Calculated properties

At the PBE0-D3(BJ)/SMD//B3LYP-D4 level, Si-N bond breaking in silicon nitride (modeled by the cluster Si(NH₂)₂(OH)-NHSiH₃) by H2O with assistance from F⁻ in aqueous solution (microsolvated by 3 extra waters, 1 mol/L etchant, associative route) (remark: this method missed its lab check; in ωB97M-V/SMD it lies below a neighboring minimum, so is no barrier from that side) shows a Gibbs energy of the third transition state relative to the separated reactants (H transfer, 25 °C) of 47.8 kJ/mol and a Gibbs energy of the fourth transition state relative to the separated reactants (H transfer, 25 °C) of 47.4 kJ/mol. According to B2GP-PLYP-D3(BJ)//ωB97X-D3(BJ), the electron-induced cleavage of a free Sb(NH₂)₂ molecule into neutral Sb(NH₂), the NH₂⁺ fragment ion and 2 outgoing electrons (remark: not checked against measurements; a ground state's spin is unsure) has a thermochemical threshold energy at 0 K of 13.65 eV. At the rev-vdW-DF2 level, the band of the symmetric C-H stretch of CH3 bonded to N (mixed with the C-H stretch of CH2 bonded to C and N; one mode per cell) at the reacting site after the step N-H* + Hf(NEtMe)4 → N-Hf(NEtMe)3* + HNEtMe on β-Si₃N₄(0001) functionalized with NH₂ at 6.0/nm² and NH at 6.0/nm² (cell area 1.5 nm²) (remark: not checked against measurements; the product may have lower forms) shows an infrared intensity (per cell, field normal to the surface) of 80 km/mol. According to r2SCAN on HSE06 geometries, indium replacing aluminum (InAl) in alpha-Al₂O₃ (charge -1, spin 1/2, about C3 symmetry, nucleus: O with 4 Al at 1.85 to 1.99 Å, 3.15 Å from the atom with the most spin, mean of 3 alike) (remark: this charge is never the stable one; in a test radical the isotropic part was over 25% off the all-electron value) has an isotropic ¹⁷O hyperfine coupling a of -8.78 MHz and an axial ¹⁷O hyperfine coupling b (A∥ = a + 2b) of -0.55 MHz. At the r2SCAN ΔSCF on r2SCAN+rVV10 geometries level, an O atom (bonded to H and C) of intact adsorbed HCOOH on bare Ge(100), with buckled dimers (p(2×2)) (coverage 0.78 per nm²) (remark: not checked against measurements; less sure, as electrons probably drifted into a level that the hole pulls down) shows a core-level O 1s binding-energy shift (relative to O bonded to H and C in gaseous HCOOH) of -1.73 eV and a final-state (screening) part of the O 1s shift (relative to O bonded to H and C in gaseous HCOOH) of -2.87 eV. According to ωB97M-V//ωB97X-D3(BJ), the gas-phase dissociation TiF3Cl⁻ → TiF3⁻ + Cl (remark: not checked against measurements) has a dissociation energy at 0 K of 5.05 eV. According to r2SCAN-D4//PBE0-D3(BJ), the gas-phase reaction Al(N(CH3)2)2(EtCp) → Al(cyclo[C(CH2CH2)CHCHCHCH])(N(CH3)2) + HN(CH3)2 (remark: not checked against measurements) has a reaction enthalpy at 298 K of 141.0 kJ/mol. At the rev-vdW-DF2 level, SiF₃N(CH₃)₂* → N(CH₃)₂* + SiF₃* on the Si-terminated C49-TiSi₂(021) surface (a < c < b) (remark: DFT didn't follow the whole path) shows a N-Si distance in the transition state (breaking bond) of 2.24 Å, a magnitude of the transition state's imaginary frequency (rigid slab) of 124 cm-1, a net Bader charge on the adsorbate in the transition state of -0.81 e and a zero-point correction to the forward barrier of -0.02 eV. At the r2SCAN+rVV10 level, polar orthorhombic (Pca21) Hf₀.₅Zr₀.₅O₂ with Ce on 6.25% of the cation sites ((111) film, 0% biaxial strain, Hf₁₅Zr₁₅Ce₂O₆₄ SQS cell, homogeneous polarization switching with polar and spacer layers interchanged) (remark: this method missed its lab check; real films switch at far lower fields) shows an intrinsic coercive field from the path's steepest slope (forward) of 12.4 MV/cm and an intrinsic coercive field from the path's steepest slope (backward) of 12.3 MV/cm. According to ωB97M-V//ωB97X-D3(BJ), gaseous GeOBr (name: bromooxogermanium) (remark: spin-contaminated) has a change in the cation's energy on relaxing from the neutral's geometry (the cation is rearranged) of -1.51 eV. At the PBEsol ΔSCF on r2SCAN+rVV10 geometries level, a surface O atom (bonded to Si, and to Si of the adsorbate; 0.4 Å below the adsorbate-free surface's top heavy atom) beside the adsorbed product of the step O-SiH2I* + H2O → O-SiH2(OH)* + HI (earlier: SiH2I2 binds at O-H and loses I as HI) on amorphous SiO₂ with a surface OH density of 4.1 nm⁻² (surface coverage 0.69 nm⁻²) (remark: its lab check passed, but had no case like this; one small patch, and a learned potential made the glass; the surface is metastable, as it has a lower form; the product may have lower forms) shows a core-level O 1s binding energy (from the vacuum level of the adsorbate-free surface, calibrated to one measured line) of 538.13 eV and a core-level O 1s binding-energy shift (relative to the substrate's own line) of -0.03 eV. At the r2SCAN level, an O atom (bonded to 1 In, 1 Ga and 1 Zn; 3.57 Å from the defect) at an O vacancy (charge +2; the missing O was bonded to 1 In, 1 Ga and 1 Zn; nearest metals Zn at 2.2 Å, In at 2.2 Å, Ga at 2.3 Å, Zn at 3.3 Å and In at 3.4 Å) in amorphous oxide with a metal composition of In:Ga:Zn = 4:2:3 (remark: not checked against measurements; a learned potential made the glass; without the cell's charged background, about 0.2 eV higher per unit of positive charge; with the core hole its sign may differ) shows an initial-state O 1s binding-energy shift (relative to its element's mean in the defect-free film) of -0.14 eV and an initial-state O 1s binding-energy shift (relative to the same atom without the defect) of 0.07 eV. At the RPBE//rev-vdW-DF2 level, the reaction 3 RhF6(g) + 17 SiH3Cl(g) → Rh3Si4(s) + 9/2 SiF4(g) + 17/2 SiCl2(g) + 51/2 H2(g) (remark: this method missed its lab check, putting depositions too far uphill) shows an electronic reaction energy of -36.83 eV, a reaction free energy with each gas at 1 bar (200 °C) of -48.03 eV, a reaction free energy with each gas at 1 bar (300 °C) of -50.12 eV and a reaction free energy with each gas at 1 bar (400 °C) of -52.23 eV. At the HISS level, a peroxide defect (q = +2) formed by hole self-trapping in amorphous In-Ga oxide with In:Ga = 1:5 (on atoms within a few Å of an O site at the top of the valence band, originally bonded to Ga at 1.77 Å, Ga at 1.81 Å) (remark: a learned potential made the glass; not checked against measurements, and a related check on crystals missed; one site in one model) shows a transition level below conduction band (+2/0) of 2.46 eV and a transition level above valence band (+2/0) of 1.33 eV. According to r2SCAN, the (103)[010] symmetric tilt grain boundary in C11b MoSi₂ has a shortest Mo-Mo distance of 3.19 Å, a shortest Mo-Si distance of 2.57 Å and a shortest Si-Si distance of 2.57 Å. At the HSE06 on r2SCAN+rVV10 geometries level, layered hexagonal (held flat) Al0.75Sc0.25N with Zr on 12.5% of the cation sites and compensating vacancies on 4.17% of the cation sites (stress-free, one quasi-random Al28Sc12Zr6N48 cell) (remark: this method missed its lab check) shows a calculated band gap (counting any defect levels) of 2.74 eV.